DFT results

When the (110) surface of Ca3SnSe4 in P4/mmm (5.9 Å film) is calculated with LDA (remark: doubtful: it includes the strain energy of another functional's geometry), the surface energy is 0.49 J/m². We ran r2SCAN on the (010) surface of SrTaF7 in P21/m (3.6 Å film) and found that its ionization potential is 9.20 eV. When Bi3In3S8 in R-3m, no. 166 is calculated with PBEsol, the energy of formation is -0.40 eV per atom. We ran rVV10 on a freestanding sheet of As3Se4 in R-3m, no. 166 (1 layer) and found that its density of states within about 0.2 eV of the Fermi level is 0.391 states/eV per atom. We ran LDA on a Cd atom occupying an In lattice site in In2Ti5 in C2/m, no. 12 (1 in 8) (remark: doubtful: it includes the strain energy of another functional's geometry) and found that its substitution energy is 0.46 eV. We ran HSE06 on a neutral Ag vacancy in AgCu2 in I4/mmm (27-atom cell, Cu-rich) (remark: doubtful: it includes the strain energy of another functional's geometry) and found that its defect formation energy is 0.99 eV. We ran HSE03 on GaNiO3(001) in R-3, no. 148 (8.8 Å film) (remark: doubtful: it includes the strain energy of another functional's geometry) and found that its surface energy is 0.63 J/m². We ran PBEsol on Ge2MoSi2Ta in Amm2, no. 38 and found that its density of states within about 0.4 eV of the Fermi level is 0.291 states/eV per atom. We ran HSE06 on Ca2GaGeIr2 in P4mm, no. 99 and found that its volume is 20.8 Å³ per atom. When ThCr2Si2-type As2Rh2Sr(101) (11.4 Å film) is calculated with HISS (remark: doubtful: it includes the strain energy of another functional's geometry), the surface energy is 0.77 J/m². We ran vdW-DF3-opt1 on N4NbTa2Zr(11-20) in P-6m2, no. 187 (7.5 Å film) and found that its work function is 4.14 eV. We ran SOGGA on a Li atom occupying an Au lattice site (11-fold site) in Au2CoIn2 in P3m1, no. 156 (1 in 12) (remark: doubtful) and found that its spin polarisation near the Fermi level is -48.96 % and its net spin moment of the cell is 7.161 μB. We ran r2SCAN on Te5Ti in Cmcm, no. 63 (remark: doubtful) and found that its density of states within about 0.4 eV of the Fermi level is 0.227 states/eV per atom. We ran HSE06 on OZr3(10-10) in R-3c, no. 167 (6.5 Å film) and found that its calculated band gap is 0.00 eV. We ran LAK on O5SSr2 in C2, no. 5 and found that its mean electron mass is 1.36 electron masses. We ran HSE06 on a freestanding sheet of HfS6TiZr and found that its calculated widest gap near the Fermi level is 1.541 eV and its calculated gap between filled and empty levels is 1.541 eV. When neutral interstitial Sn in La3Sn2Zn2 in Immm, no. 71 (35-atom cell, from the pure elements) is calculated with r2SCAN+SOC (remark: doubtful: it includes the strain energy of another functional's geometry), the defect formation energy is 0.04 eV. When L12 Co3Ta in Pm-3m, no. 221 is calculated with PBEsol, the density of states within about 0.4 eV of the Fermi level is 1.077 states/eV per atom. When a neutral Hf vacancy (site 3 of 5) in Hf5NbAl2C4 in P3m1 (36-atom cell, from the pure elements) is calculated with PBEsol, the defect formation energy is 5.61 eV. When the (100) surface of Ca3Cu2Al7 in C2/m (13.5 Å film) is calculated with HSE06, the calculated band gap is 0.00 eV. When AgAuCo2Sn4 in P2/m, no. 10 is calculated with SG4, the density of states within about 0.4 eV of the Fermi level is 0.645 states/eV per atom. We ran HSE06 on the (10-10) surface of Pt2NiAl4 in R-3m (6.0 Å film) and found that its density of states within about 0.2 eV of the Fermi level is 0.296 states/eV per atom. When a neutral K vacancy in H6K2NaRh in P-3m1, no. 164 (30-atom cell) is calculated with LAK, the net spin moment of the cell is 1 μB and the largest spin moment on one atom is 0.196 μB. When a Mn atom occupying an In lattice site in In2O7Si2 in C2/m, no. 12 (1 in 6) is calculated with HSEsol, the calculated widest gap near the Fermi level is 3.177 eV, the calculated gap between filled and empty levels is 3.177 eV, the net spin moment of the cell is 4 μB and the largest spin moment on one atom is 3.540 μB. We ran r2SCAN+D3(BJ)-ATM on an Ag atom occupying an Au lattice site in Au2Sn3 in R-3c, no. 167 (1 in 12) and found that its substitution energy is 0.67 eV. We ran SCAN+rVV10 on the (100) surface of VCo5 in Cmmm (8.7 Å film) (remark: doubtful) and found that its density of states within about 0.2 eV of the Fermi level is 0.703 states/eV per atom, its spin polarisation near the Fermi level is -37.99 % and its largest spin moment on one atom is 1.959 μB. We ran r2SCAN on an In atom occupying a Si lattice site (next to 4 Ge) in Ge8Si3Sn3 in P1, no. 1 (1 in 6) and found that its lattice constant a is 4.105 Å, its lattice constant b is 7.155 Å, its lattice constant c is 12.51 Å, its mean distance from the doped site to its 4 nearest neighbours is 2.606 Å and its change in volume per atom is 1.969 %. When HfNiRhSn in F-43m, no. 216 is calculated with SevenNet-0 (machine-learned potential), the energy of formation is -0.63 eV per atom. When CaSSeY(11-20) in R3m, no. 160 (7.9 Å film) is calculated with HSE06, the work function is 2.38 eV. When Pb4Hf3TiO12 in Pm is calculated with SevenNet-l3i5 (machine-learned potential), the shear modulus (Hill average) is 53.40 GPa, the Young's modulus (Hill average) is 139.6 GPa and the Poisson's ratio (Hill average) is 0.307. When IrRh8(001) in I4/mmm, no. 139 (7.6 Å film) is calculated with PBEsol, the calculated band gap is 0.00 eV. We ran WC on CGe9(100) in Imm2, no. 44 (5.8 Å film) and found that its density of states within about 0.2 eV of the Fermi level is 0.373 states/eV per atom.